crystal  space group  case  functional  result  measured
HfSnGe2O8  C2  -  r2SCAN meta-GGA  lattice constant a 6.834 Å; b 10.61 Å; cell length c 4.833 Å  -
perovskite KTaO3  -  F_O, 1 out of 21  r2SCAN meta-GGA  lattice constant a 4.001 Å; average of the 2 shortest interatomic distances from the doping site 2.205 Å; relative change in volume per atom 0.808 %  -
NbSiC2  P6_3mc  Ta_Nb, 1 out of 8  DFT-LDA  lattice constant a 3.169 Å; cell length c 11.02 Å; average of the 4 shortest interatomic distances from the doping site 2.059 Å; relative change in volume per atom 0.053 %  -
Fe2CoPd  P4/mmm  Cu_Co, doped with 25% copper  DFT (PBE)  lattice constant a 2.714 Å; cell length c 6.928 Å; average of the 12 shortest interatomic distances from the doping site 2.586 Å; relative change in volume per atom 0.238 %  -
ordered Ta0.25Nb0.75Al3  Pmmm  Ti_Nb (site 2 of 2), 1 out of 6  DFT (PBE)  lattice constant a 3.851 Å; b 7.701 Å; cell length c 8.621 Å; average of the 12 shortest interatomic distances from the doping site 2.821 Å; relative change in volume per atom -0.031 %  -
Ge3Si13  P1  -  r2SCAN meta-GGA  lattice constant a 7.752 Å; b 7.753 Å; cell length c 12.83 Å  -
Li2SbNbO6  Amm2  -  DFT (PBEsol)  lattice constant a 5.653 Å; b 6.657 Å; cell length c 7.554 Å; ρ 3.792 g/cm3; average nearest-neighbour interatomic distance 1.901 Å; minimum distance between any two atoms 1.776 Å  -
Ga5AlP4As2  P3m1  -  DFT (PBE)  lattice constant a 3.948 Å; cell length c 19.64 Å  -
zinc blende CdO  -  -  r2SCAN meta-GGA  lattice constant a 5.094 Å; ρ 6.453 g/cm3; average nearest-neighbour interatomic distance 2.206 Å; minimum distance between any two atoms 2.206 Å  CdO (rock-salt, Fm-3m): density 8.15 g/cm³
HfZrSi2O8  I-4m2  Al_Si (site 1 of 2), 1 out of 6  DFT (PBEsol)  lattice constant a 6.597 Å; cell length c 6.027 Å; average of the 4 shortest interatomic distances from the doping site 1.732 Å; relative change in volume per atom 1.147 %  -
InS  P6_3/mmc  -  PBE+D3(BJ)  lattice constant a 3.884 Å; cell length c 16.16 Å; ρ 4.621 g/cm3; average nearest-neighbour interatomic distance 2.535 Å; average spacing between adjacent layers 8.079 Å  InS (Pnnm): density 5.18 g/cm³
Y2ScInN4  P4mm  -  DFT (PBEsol)  lattice constant a 3.353 Å; cell length c 9.385 Å  -